[transition-state theory on HSE06-D3(BJ)//r2SCAN+rVV10] otherwise H-terminated diamond (111) surface, reaction H2O(g) → OH* + H* (dissociative adsorption) at two neighbouring top atoms (bare C and bare C), lateral cell area of 0.88 nm² (remark: r2SCAN+rVV10 missed its lab check on barriers; a spin crossing wasn't calculated; a structure isn't fully relaxed): log10 of the surface reaction rate constant in s⁻¹, starting from the adsorbed state, at 700 °C = 8.6
[transition-state theory on r2SCAN+rVV10] GaAs(110) surface, no adsorbates or surface termination groups, reaction TiCl4 → TiCl3* + Cl* (dissociative adsorption), lateral cell area of 1.35 nm² (remark: this method missed its lab check on barriers): log10 of the surface reaction rate constant in s⁻¹, starting from the adsorbed state, at 100 °C = 10.4, log10 of the surface reaction rate constant in s⁻¹, starting from the adsorbed state, at 200 °C = 10.9, log10 of the surface reaction rate constant in s⁻¹, starting from the adsorbed state, at 300 °C = 11.2, log10 of the surface reaction rate constant in s⁻¹, starting from the adsorbed state, at 400 °C = 11.4
[transition-state theory on r2SCAN+rVV10] pristine Pt(111) surface, reaction F* + H* → HF (ligand's removal by adsorbed hydrogen; following HF → F* + H*), lateral cell area of 1.07 nm² (remark: not checked against measurements; its electronic state is in doubt): lg(k/s⁻¹) at 100 °C = 7.9, lg(k/s⁻¹) at 200 °C = 8.9, lg(k/s⁻¹) at 300 °C = 9.5, lg(k/s⁻¹) at 400 °C = 10.0
[transition-state theory on rev-vdW-DF2//r2SCAN+rVV10] α-cristobalite SiO2(101) with 4.9 single silanols per nm², reaction Ga-O-H* + SiMe3(NMe2) → Ga-O-SiMe3* + HNMe2 (next cycle's ligand exchange; following O-H* + GaMe3 → O-GaMe2* + CH4 and then O-GaMe2* + H2O → O-GaMe(OH)* + CH4 and then O-GaMe(OH)* + H2O → O-Ga(OH)2* + CH4; the grafted Ga is bonded to one O and one OH of the surface), 1.63 nm² cell (remark: r2SCAN+rVV10 missed its lab check on barriers; a higher saddle may lie on the way; the barrier may be largely the molecule's release from another site; the starting surface has a lower form): base-10 logarithm of the forward reaction rate constant (s⁻¹) from the adsorbed complex at 100 °C = -4.0, base-10 logarithm of the forward reaction rate constant (s⁻¹) from the adsorbed complex at 200 °C = -0.7, base-10 logarithm of the forward reaction rate constant (s⁻¹) from the adsorbed complex at 300 °C = 1.5, base-10 logarithm of the forward reaction rate constant (s⁻¹) from the adsorbed complex at 400 °C = 3.0
[transition-state theory on ωB97M-V//r2SCAN+rVV10] rutile SnO2(110), hydroxylated with 4.7 terminal OH/nm² and 4.7 bridging OH/nm², reaction O-H* + O-SnMe3* → (O)2SnMe2* + CH4 (later ligand exchange; following O-H* + SnMe4 → O-SnMe3* + CH4; the grafted Sn is bonded to one O of the surface), lateral cell area of 1.29 nm² (remark: r2SCAN+rVV10 missed its lab check on barriers; sensitive to the slab's thickness): lg(k/s⁻¹) at 100 °C = -4.6, lg(k/s⁻¹) at 200 °C = -1.0, lg(k/s⁻¹) at 300 °C = 1.3, lg(k/s⁻¹) at 400 °C = 2.9
[transition-state theory on r2SCAN+rVV10] AlN(10-10) with NH2 and H coadsorbed on all surface Al and N sites, respectively (one per site), reaction N-AlMe(OiPr)* + NH2 → N-Al(OiPr)(CH2)* + NH3 (hydrogen abstraction by a radical; following N-H* + AlMe2(OiPr) → N-AlMe(OiPr)* + CH4; the grafted Al is bonded to one N and one NH2 of the surface), lateral cell size 0.93 nm² (remark: not checked against measurements): base-10 logarithm of the forward reaction rate constant (s⁻¹) from the adsorbed complex at 100 °C = 9.8
[transition-state theory on HSE06-D3(BJ)//r2SCAN+rVV10] β-Si3N4(0001) functionalized with 6.0 NH2 and 6.0 NH per square nanometer, reaction N-Si(SiCl3)(NH2)2* + NH3 → N-Si(NH2)3* + SiHCl3 (co-reactant's ligand exchange; following N-H* + Si2Cl6 → N-Si(SiCl3)Cl2* + HCl and then N-Si(SiCl3)Cl2* + NH3 → N-Si(SiCl3)Cl(NH2)* + HCl and then N-Si(SiCl3)Cl(NH2)* + NH3 → N-Si(SiCl3)(NH2)2* + HCl; the grafted Si is bonded to one NH of the surface; SiCl3 = trichlorosilyl), lateral cell size 1.50 nm² (remark: r2SCAN+rVV10 missed its lab check on barriers): base-10 logarithm of the forward reaction rate constant (s⁻¹) from the adsorbed complex at 300 °C = 4.5, base-10 logarithm of the forward reaction rate constant (s⁻¹) from the adsorbed complex at 400 °C = 5.4
[transition-state theory on RPBE//r2SCAN+rVV10] silicon (001)-2x1 passivated with hydrogen except at the sites involved, reaction F* + H* → HF(g) (recombinative desorption) at facing atoms of two dimer rows (Si-F and Si-H), lateral cell size 2.36 nm² (remark: r2SCAN+rVV10 missed its lab check on barriers): log₁₀[k(400 °C)/s⁻¹] for the barrier-crossing step = -9.2, log₁₀[k(600 °C)/s⁻¹] for the barrier-crossing step = -4.0, log₁₀[k(800 °C)/s⁻¹] for the barrier-crossing step = -0.7, log₁₀[k(1000 °C)/s⁻¹] for the barrier-crossing step = 1.5
[transition-state theory on r2SCAN+rVV10] hydroxylated (001) surface of anatase TiO2, bearing 4.7 terminal OH groups per square nanometre, reaction O-H* + TiBr4 → O-TiBr3* + HBr (first ligand exchange), lateral cell area of 1.28 nm² (remark: this method missed its lab check on barriers; a lower path may exist; other bonds change too): log10 of the surface reaction rate constant in s⁻¹, starting from the adsorbed state, at 100 °C = 3.2, log10 of the surface reaction rate constant in s⁻¹, starting from the adsorbed state, at 200 °C = 5.2, log10 of the surface reaction rate constant in s⁻¹, starting from the adsorbed state, at 300 °C = 6.6, log10 of the surface reaction rate constant in s⁻¹, starting from the adsorbed state, at 400 °C = 7.5
[transition-state theory on r2SCAN+rVV10] pristine Ir(111) surface, reaction Ru(EtCp)2 → C14H17Ru* + H* (dissociative adsorption), lateral cell area of 1.02 nm² (remark: this method missed its lab check on barriers; a lower path may exist; other bonds change too): log10 of the surface reaction rate constant in s⁻¹, starting from the adsorbed state, at 100 °C = 3.8, log10 of the surface reaction rate constant in s⁻¹, starting from the adsorbed state, at 200 °C = 5.7, log10 of the surface reaction rate constant in s⁻¹, starting from the adsorbed state, at 300 °C = 6.9, log10 of the surface reaction rate constant in s⁻¹, starting from the adsorbed state, at 400 °C = 7.7
[transition-state theory on HSE06-D3(BJ)//r2SCAN+rVV10] 2×1 reconstruction of the clean Ge(001) surface, reaction Sb(CH3)3(g) → Sb(CH3)2* + CH3* (dissociative adsorption; the two halves go to facing atoms of two dimer rows) at whichever two nearby dimer atoms give the lowest path (bare Ge and bare Ge), lateral cell area of 2.56 nm² (remark: r2SCAN+rVV10 missed its lab check on barriers): log10 of the surface reaction rate constant in s⁻¹, starting from the adsorbed state, at 300 °C = 2.0, log10 of the surface reaction rate constant in s⁻¹, starting from the adsorbed state, at 400 °C = 3.5, log10 of the surface reaction rate constant in s⁻¹, starting from the adsorbed state, at 500 °C = 4.6
[transition-state theory on rev-vdW-DF2//r2SCAN+rVV10] clean rutile-type GeO2(110), etch step *OH + *OH → *O + H2O(g) (H2O forming from OH and a neighbouring OH; once the site has reacted with 2 HF), 1.07 nm² slab model (remark: not checked against measurements; sensitive to the slab's thickness; the initial surface may have a lower form; the products lie above the transition state): common logarithm of the barrier-crossing rate coefficient in s⁻¹ at 25 °C = -18.7, common logarithm of the barrier-crossing rate coefficient in s⁻¹ at 250 °C = -4.9, common logarithm of the barrier-crossing rate coefficient in s⁻¹ at 600 °C = 2.5
[transition-state theory on HSE06-D3(BJ)//r2SCAN+rVV10] GaN(10-10) with NH2 and H coadsorbed on all surface Ga and N sites, respectively (one per site), reaction N-Ga(NMe2)2* + NH3 → N-Ga(NH2)(NMe2)* + HNMe2 (co-reactant's ligand exchange; following N-H* + Ga(NMe2)3 → N-Ga(NMe2)2* + HNMe2; the grafted Ga is bonded to one NH and one NH2 of the surface), lateral cell size 0.99 nm² (remark: r2SCAN+rVV10 missed its lab check on barriers; a higher saddle may lie on the way; the products lie above the transition state): base-10 logarithm of the forward reaction rate constant (s⁻¹) from the adsorbed complex at 300 °C = 6.0, base-10 logarithm of the forward reaction rate constant (s⁻¹) from the adsorbed complex at 400 °C = 6.9
[transition-state theory on r2SCAN+rVV10] Ru(10-10) with 6.5 Cl per nm² on its terrace, etch step *RuCl3 + *Cl → RuCl4(g) (the Ru is an adatom, and takes Cl from the terrace), 0.92 nm² cell (remark: not checked against measurements; its electronic state is in doubt; r2SCAN+rVV10's magnetism here may be an artefact; the products lie above the transition state): log10[k(25 °C)/s⁻¹] for crossing the barrier = 3.8, log10[k(250 °C)/s⁻¹] for crossing the barrier = 7.4, log10[k(600 °C)/s⁻¹] for crossing the barrier = 9.4
[transition-state theory on RPBE//r2SCAN+rVV10] clean Si(001)-2×1, with its top layer of As, reaction In (adatom) + As (top layer) → In (top layer) + As (adatom) (an adatom's exchange into the top layer), 2.36 nm² cell (remark: not checked against measurements; a higher saddle may lie on the way): lg(k/s⁻¹) at 400 °C = 1.4, lg(k/s⁻¹) at 600 °C = 3.9, lg(k/s⁻¹) at 800 °C = 5.5, lg(k/s⁻¹) at 1000 °C = 6.6
[transition-state theory on RPBE//r2SCAN+rVV10] otherwise clean GaN(10-10) containing one Sc in the nearest equivalent top site not bonded to the site, reaction CH3* + H* → CH4(g) (recombinative desorption) at two bonded surface atoms (Ga-CH3 and N-H), lateral cell area of 1.32 nm² (remark: r2SCAN+rVV10 missed its lab check on barriers): lg(k/s⁻¹) at 700 °C = 1.5, lg(k/s⁻¹) at 900 °C = 3.5, lg(k/s⁻¹) at 1100 °C = 4.9
[transition-state theory on RPBE//r2SCAN+rVV10] OH-terminated amorphous InGaZnO4 (6.9 OH nm⁻²), reaction O-SiH(NMe2)2* + H2O → O-SiH(NMe2)(OH)* + HNMe2 (co-reactant's ligand exchange; following O-H* + SiH(NMe2)3 → O-SiH(NMe2)2* + HNMe2; the grafted Si is bonded to one O of the surface), lateral cell size 1.16 nm² (remark: r2SCAN+rVV10 missed its lab check on barriers; a higher saddle may lie on the way; one patch of a glass that a learned potential made; this method's largest rise lies between other states): base-10 logarithm of the forward reaction rate constant (s⁻¹) from the adsorbed complex at 300 °C = 11.9, base-10 logarithm of the forward reaction rate constant (s⁻¹) from the adsorbed complex at 400 °C = 12.0
[transition-state theory on r2SCAN+rVV10] Ni(111) with a terrace Cl density of 4.8 per nm², etch step *NiCl + *Cl → NiCl2(g) (the Ni is an adatom, and takes Cl from the terrace), A = 0.83 nm² per surface cell (remark: not checked against measurements; another form of the site takes a further ligand with no barrier; the products lie above the transition state; the saddle may be that of another motion): log10[k(25 °C)/s⁻¹] for crossing the barrier = 10.4, log10[k(250 °C)/s⁻¹] for crossing the barrier = 11.4, log10[k(600 °C)/s⁻¹] for crossing the barrier = 11.8
[transition-state theory on ωB97M-V//r2SCAN+rVV10] AlAs (110) surface, otherwise clean, reaction C2H5* + H* → C2H6(g) (recombinative desorption) at two top atoms that face each other across a trough (Al-C2H5 and As-H), lateral cell area of 1.36 nm² (remark: r2SCAN+rVV10 missed its lab check on barriers): lg(k/s⁻¹) at 400 °C = 3.6, lg(k/s⁻¹) at 550 °C = 5.2, lg(k/s⁻¹) at 700 °C = 6.3
[transition-state theory on HSE06-D3(BJ)//r2SCAN+rVV10] hydroxylated α-Al2O3(0001), with 15.3 bridging OH per nm², reaction Fe(CO)5 → Fe(CO)4* + CO (neutral ligand's displacement), 1.37 nm² cell (remark: not checked against measurements): log10 of the surface reaction rate constant in s⁻¹, starting from the adsorbed state, at 300 °C = -1.7, log10 of the surface reaction rate constant in s⁻¹, starting from the adsorbed state, at 400 °C = 0.6
[transition-state theory on HSE06-D3(BJ)//r2SCAN+rVV10] adsorbate-free InP(110), reaction Zn(C2H5)2(g) → ZnC2H5* + C2H5* (dissociative adsorption; ZnC2H5 goes to the P atom and C2H5 to the In atom) at two bonded surface atoms (bare In and bare P), lateral cell size 1.47 nm² (remark: r2SCAN+rVV10 missed its lab check on barriers; a lower path may exist): base-10 logarithm of the forward reaction rate constant (s⁻¹) from the adsorbed complex at 400 °C = 10.5, base-10 logarithm of the forward reaction rate constant (s⁻¹) from the adsorbed complex at 550 °C = 10.9, base-10 logarithm of the forward reaction rate constant (s⁻¹) from the adsorbed complex at 700 °C = 11.2
[transition-state theory on r2SCAN+rVV10] TiN(111) where the next N layer is entirely O, one in three of which bears H, reaction O-H* + AlMe3 → O-AlMe2* + CH4 (first ligand exchange), lateral cell area of 0.93 nm² (remark: this method missed its lab check on barriers): log10 of the surface reaction rate constant in s⁻¹, starting from the adsorbed state, at 100 °C = 11.6, log10 of the surface reaction rate constant in s⁻¹, starting from the adsorbed state, at 200 °C = 12.0
[transition-state theory on rev-vdW-DF2//r2SCAN+rVV10] SnF4 (001), ligand transfer F* + AlCl2(CH3) → Cl* + AlFCl(CH3), which hands Cl to a top Sn atom (originally bonded to 6 F), A = 1.65 nm² per surface cell (remark: r2SCAN+rVV10 missed its lab check on barriers; a higher saddle may lie on the way; the products lie above the transition state): log10 of the surface reaction rate constant in s⁻¹ at 150 °C, from the adsorbed state = 8.3, log10 of the surface reaction rate constant in s⁻¹ at 250 °C, from the adsorbed state = 9.1, log10 of the surface reaction rate constant in s⁻¹ at 350 °C, from the adsorbed state = 9.7
[transition-state theory on HSE06-D3(BJ)//r2SCAN+rVV10] uncovered In0.5Ga0.5As (110) crystal face, etch step Cl2(g) → Cl (on 1 As) + Cl (on 1 Ga) (Cl2 breaking its Cl-Cl bond), 1.46 nm² slab model (remark: not checked against measurements; the alloy is an ordered stand-in): common logarithm of the barrier-crossing rate coefficient in s⁻¹ from the beginning of the reaction path at 25 °C = 11.1, common logarithm of the barrier-crossing rate coefficient in s⁻¹ from the beginning of the reaction path at 250 °C = 11.7, common logarithm of the barrier-crossing rate coefficient in s⁻¹ from the beginning of the reaction path at 600 °C = 11.9